First-principles data

HgCd$_{3}$In$_{8}$Se$_{16}$ [#81] / r2SCAN+rVV10 / mass per unit volume: 5.65 g/cc / energy relative to competing phases: 0 meV atom⁻¹ / cohesive energy: 3.15 eV/atom
Tl$_{2}$Sr$_{2}$TiNb$_{2}$O$_{10}$ [#139] / DFT-PBEsol / mass per unit volume: 6.84 g/cc / energy relative to competing phases: 2 meV atom⁻¹
CaUO$_{4}$ [#141], without spin polarization / DFT-r2SCAN / mass per unit volume: 7.69 g/cc / cohesive energy: 6.54 eV/atom [experiment: CaUO4 (R-3m): density 7.45 g/cm³]
TiTaC$_{2}$ [#141] / revTPSS / mass per unit volume: 9.95 g/cc / DOS at E$_{F}$: 0.28 per eV per atom
ThPa$_{2}$Te$_{9}$ [#60] / optB86b-vdW / mass per unit volume: 7.56 g/cc / energy relative to competing phases: 16 meV atom⁻¹ / DOS at E$_{F}$: 0.25 per eV per atom
Ta$_{8}$InTe [#63] / r2SCAN+rVV10 / mass per unit volume: 14.32 g/cc / energy relative to competing phases: 91 meV atom⁻¹ / cohesive energy: 7.19 eV/atom / DOS at E$_{F}$: 0.84 per eV per atom
Cs$_{7}$Zn$_{12}$InSe$_{16}$ [#1] / r2SCAN+rVV10 / mass per unit volume: 5.03 g/cc / energy relative to competing phases: 62 meV atom⁻¹ / cohesive energy: 2.98 eV/atom
Pb8Bi9Te9 [C2/m] / rev-vdW-DF2 / mass per unit volume: 8.61 g/cc / energy relative to competing phases: 35 meV atom⁻¹ / DOS at E$_{F}$: 0.17 per eV per atom
Na2TiTeO6 [R3] / DFT-r2SCAN / mass per unit volume: 4.26 g/cc / energy relative to competing phases: -41 meV atom⁻¹ / cohesive energy: 4.74 eV/atom
YAsO$_{4}$ [#125] / DFT-r2SCAN / mass per unit volume: 5.43 g/cc / energy relative to competing phases: 50 meV atom⁻¹ / cohesive energy: 5.60 eV/atom [experiment: YAsO4 (chernovite, I41/amd): density 4.866 g/cm³ (single crystal, calculated from X-ray cell)]
CdSnAsP [I212121] / r2SCAN+rVV10 / mass per unit volume: 5.27 g/cc / energy relative to competing phases: 4 meV atom⁻¹ / cohesive energy: 3.02 eV/atom
Na$_{2}$Sn(SH)$_{6}$ [#148] / r2SCAN+rVV10 / mass per unit volume: 2.28 g/cc / energy relative to competing phases: 24 meV atom⁻¹ / cohesive energy: 3.05 eV/atom
Ti$_{2}$Nb$_{2}$Pt$_{5}$ [#107] / DFT-r2SCAN / mass per unit volume: 14.79 g/cc / energy relative to competing phases: 73 meV atom⁻¹ / cohesive energy: 6.41 eV/atom / DOS at E$_{F}$: 0.69 per eV per atom
Fe$_{6}$Co$_{4}$AuGa [#123] / DFT-r2SCAN / mass per unit volume: 9.50 g/cc / energy relative to competing phases: 67 meV atom⁻¹ / cohesive energy: 4.56 eV/atom / DOS at E$_{F}$: 0.43 per eV per atom
HfV$_{2}$MoO$_{10}$ [#7] / r2SCAN+rVV10 / mass per unit volume: 3.97 g/cc / energy relative to competing phases: 23 meV atom⁻¹ / cohesive energy: 6.30 eV/atom
Fe$_{2}$Co$_{4}$IrPt$_{8}$Al [#123] / DFT-r2SCAN / mass per unit volume: 15.94 g/cc / energy relative to competing phases: 64 meV atom⁻¹ / cohesive energy: 5.56 eV/atom / DOS at E$_{F}$: 0.41 per eV per atom
Ni$_{7}$Ga$_{16}$TeS$_{32}$ [#12] / r2SCAN+rVV10 / mass per unit volume: 4.00 g/cc / cohesive energy: 3.96 eV/atom
GdBi23Se30S6 [Cm] / r2SCAN+rVV10 / mass per unit volume: 7.03 g/cc / energy relative to competing phases: 96 meV atom⁻¹ / cohesive energy: 3.13 eV/atom
Ba$_{3}$GeO [#167] / r2SCAN+rVV10 / mass per unit volume: 5.47 g/cc / energy relative to competing phases: -30 meV atom⁻¹ / cohesive energy: 4.28 eV/atom
LuO(OH) [#62] / DFT-r2SCAN / mass per unit volume: 6.86 g/cc / energy relative to competing phases: 69 meV atom⁻¹ / cohesive energy: 5.86 eV/atom
Hf8Tl3Pb3B4Bi2 [Pmm2], no spin / r2SCAN+rVV10 / mass per unit volume: 12.12 g/cc / cohesive energy: 5.46 eV/atom / DOS at E$_{F}$: 0.346 per eV per atom
Be$_{4}$HgPo$_{4}$Te [#82] / DFT-r2SCAN / mass per unit volume: 7.41 g/cc / energy relative to competing phases: 29 meV atom⁻¹ / cohesive energy: 2.82 eV/atom
K$_{2}$Cr$_{4}$O$_{13}$ [#14] / DFT-r2SCAN / mass per unit volume: 2.74 g/cc / energy relative to competing phases: 22 meV atom⁻¹ / cohesive energy: 4.64 eV/atom [experiment: K2Cr4O13 (Pc): density 2.66 g/cm³ (X-ray density, X-ray diffraction)]
MgBe10C4N2 [R-3m] / DFT-r2SCAN / mass per unit volume: 2.66 g/cc / energy relative to competing phases: 8 meV atom⁻¹ / cohesive energy: 5.24 eV/atom